Computed values

Formula & Case & Method & Remark & Result \\
\hline
bare W(100) slab & one impact of a neutral 25 eV He atom, θ = 0° from the surface normal, impact parameter b = 0.53 Å (W, top layer) and 1.73 Å (W, depth 1.5 Å), T_slab = 0 K, depth = 0 at the topmost host atom, negative above & r2SCAN molecular dynamics & one trajectory, not a mean & PE gain (t = 0.4 fs) 0.02 eV; PE gain (t = 2.2 fs) 0.09 eV; PE gain (t = 4.1 fs) 0.24 eV; PE gain (t = 6 fs) 1.35 eV; PE gain (t = 8.5 fs) 19.11 eV; PE gain (t = 11.1 fs) 2.95 eV \\
Si3N4 (amorphous, with F and NH, rearranged) & one impact of a neutral 25 eV Ar atom, projectile launched perpendicular to the surface, aimed to miss hydrogen 1.0 Å deep by 0.33 Å and nitrogen 1.8 Å deep by 0.78 Å, 0 K substrate, depths taken from the highest host atom, negative above it & r2SCAN molecular dynamics & the total energy wasn't well conserved; one trajectory, not a mean; a learned potential made the glass & PE gain (t = 37.5 fs) 11.12 eV; PE gain (t = 49.7 fs) 8.96 eV; PE gain (t = 82 fs) 15.14 eV; PE gain (t = 161.3 fs) 11.17 eV; PE gain (t = 227.8 fs) 8.49 eV; PE gain (t = 271.7 fs) 7.25 eV \\
bare Si(100), with buckled dimers (p(2×2)) & one impact of a neutral 35 eV Ar atom, incident along the normal, aimed at a point 0.1 Å from the highest Si atom, on a line that passes 0.10 Å from Si at the top and 1.82 Å from Si 1.4 Å below the top, slab at 0 K, depths below the host's highest atom, negative above it & r2SCAN molecular dynamics & one trajectory, not a mean & PE gain (t = 1 fs) 0.02 eV; PE gain (t = 6 fs) 0.19 eV; PE gain (t = 11 fs) 1.10 eV; PE gain (t = 16.2 fs) 3.73 eV; PE gain (t = 22 fs) 13.77 eV; PE gain (t = 42 fs) 7.85 eV \\
bare Pt(111) & one impact of a neutral 6.8 eV Xe atom, incident at 30° from the normal, on a line that passes 1.27 Å from Pt at the top and 1.59 Å from Pt at the top, slab at 0 K, depths below the host's highest atom, negative above it & r2SCAN molecular dynamics & one trajectory, not a mean & PE gain (t = 378.9 fs) 1.10 eV \\
α-quartz SiO2(0001) with 9.7 geminal silanols per nm² & recoil ejection of OH from the surface, single trajectory, recoil energy 8.136 eV, whole OH group kicked along the outward surface normal, 1 O–Si bond to the surface, group's O atom 0.01 Å below the topmost atom, 1.44 nm² cell, 0 K & r2SCAN molecular dynamics & - & PE gain (t = 5.76 fs) 1.29 eV; PE gain (t = 12.32 fs) 3.14 eV; PE gain (t = 20.32 fs) 4.69 eV; PE gain (t = 29.32 fs) 5.68 eV; PE gain (t = 42.82 fs) 6.29 eV; PE gain (t = 57.82 fs) 6.68 eV \\